Simulation summary

We ran r²SCAN on HfVB4 in Pmma, #51 (superlattice with a 2 + 2 repeat) and found that its ρ is 8.478 g cm⁻³, its nearest-neighbor distance averaged over all atoms is 1.952 Å, its a-axis length is 3.072 Å, its unit-cell parameter b is 3.289 Å, its unit-cell parameter c is 10.57 Å and its avg. distance from V to its 12 NNs is 2.391 Å.
When ScGeNO2 in Imma, #74 is calculated with r²SCAN, the ρ is 5.405 g cm⁻³, the nearest-neighbor distance averaged over all atoms is 1.955 Å, the a-axis length is 5.203 Å, the unit-cell parameter b is 7.365 Å, the unit-cell parameter c is 5.246 Å and the mean bond length between the Sc site and its 11 nearest neighbours is 2.591 Å.
We ran r²SCAN on VRuO4 in Cmmm, #65 and found that its ρ is 5.987 g cm⁻³, its nearest-neighbor distance averaged over all atoms is 1.902 Å, its a-axis length is 6.522 Å, its unit-cell parameter b is 6.607 Å, its unit-cell parameter c is 2.781 Å and its mean bond length between the V site and its 6 nearest neighbours is 1.889 Å.
We ran r²SCAN on SrScAg5 in I-4m2, #119 and found that its ρ is 7.506 g cm⁻³, its nearest-neighbor distance averaged over all atoms is 2.859 Å, its a-axis length is 7.331 Å, its unit-cell parameter c is 5.531 Å and its mean bond length between the Sc site and its 10 nearest neighbours is 2.951 Å.
We ran HSE on KTlS2 in P-6m2, #187 and found that its ρ is 4.113 g cm⁻³, its nearest-neighbor distance averaged over all atoms is 2.678 Å, its a-axis length is 5.086 Å, its unit-cell parameter c is 5.543 Å and its mean bond length between the K site and its 6 nearest neighbours is 3.405 Å.
We ran r²SCAN on In4AlSb2P3 in Cm and found that its ρ is 4.879 g cm⁻³, its nearest-neighbor distance averaged over all atoms is 2.545 Å, its a-axis length is 22.20 Å, its unit-cell parameter b is 4.311 Å, its unit-cell parameter c is 6.080 Å and its lattice angle β of the conventional cell is 105.7 °.
When B5N3AsP in Amm2, #38 is calculated with r²SCAN, the ρ is 3.218 g cm⁻³, the nearest-neighbor distance averaged over all atoms is 1.571 Å, the a-axis length is 3.343 Å, the unit-cell parameter b is 2.695 Å, the unit-cell parameter c is 23.14 Å and the avg. distance from P to its 4 NNs is 1.964 Å.
We ran r²SCAN on ZnCuSnSiAs4 in I-4 and found that its ρ is 5.285 g cm⁻³, its nearest-neighbor distance averaged over all atoms is 2.409 Å, its a-axis length is 5.573 Å, its unit-cell parameter c is 11.64 Å, its avg. distance from Zn to its 4 NNs is 2.456 Å and its avg. distance from Cu to its 4 NNs is 2.364 Å.
When HfZr5Rh4Cu2 in I4mm is calculated with r²SCAN, the ρ is 9.309 g cm⁻³, the nearest-neighbor distance averaged over all atoms is 2.811 Å, the a-axis length is 4.665 Å, the unit-cell parameter c is 19.23 Å, the avg. distance from Hf to its 8 NNs is 2.804 Å and the avg. distance from Zr to its 8 NNs is 2.836 Å.
When BaSrGeTe5 in P1, #1 is calculated with GGA-PBEsol, the ρ is 5.630 g cm⁻³, the nearest-neighbor distance averaged over all atoms is 2.898 Å, the a-axis length is 7.039 Å, the unit-cell parameter b is 7.041 Å, the unit-cell parameter c is 7.152 Å and the avg. distance from Ba to its 10 NNs is 3.656 Å.
We ran r²SCAN on LiNaGeF6 in P312, #149 and found that its ρ is 3.380 g cm⁻³, its nearest-neighbor distance averaged over all atoms is 1.883 Å, its a-axis length is 5.032 Å, its unit-cell parameter c is 4.851 Å and its mean bond length between the Na site and its 6 nearest neighbours is 2.311 Å.
We ran r²SCAN on MgAg2ZrSe4 in I-42m, #121 and found that its ρ is 4.899 g cm⁻³, its nearest-neighbor distance averaged over all atoms is 2.580 Å, its a-axis length is 6.031 Å, its unit-cell parameter c is 12.06 Å and its mean bond length between the Zr site and its 4 nearest neighbours is 2.548 Å.
When Nb3Ru in Fm-3m, #225 is calculated with r²SCAN, the ρ is 9.479 g cm⁻³, the nearest-neighbor distance averaged over all atoms is 2.785 Å, the a-axis length is 6.432 Å and the mean bond length between the Ru site and its 8 nearest neighbours is 2.785 Å.
We ran r²SCAN on NaBeBi in P63/mmc and found that its ρ is 5.413 g cm⁻³, its nearest-neighbor distance averaged over all atoms is 2.775 Å, its a-axis length is 4.264 Å, its unit-cell parameter c is 9.388 Å and its mean bond length between the Bi site and its 3 nearest neighbours is 2.462 Å.
When Ba2AgN in R3m is calculated with r²SCAN, the ρ is 5.688 g cm⁻³, the nearest-neighbor distance averaged over all atoms is 2.947 Å, the a-axis length is 4.035 Å, the unit-cell parameter c is 24.63 Å and the mean bond length between the N site and its 6 nearest neighbours is 2.767 Å.
When In3AlSbAs3 in Pmm2 is calculated with r²SCAN, the ρ is 5.212 g cm⁻³, the nearest-neighbor distance averaged over all atoms is 2.578 Å, the a-axis length is 4.336 Å, the unit-cell parameter b is 8.623 Å, the unit-cell parameter c is 6.118 Å and the mean bond length between the As site and its 4 nearest neighbours is 2.624 Å.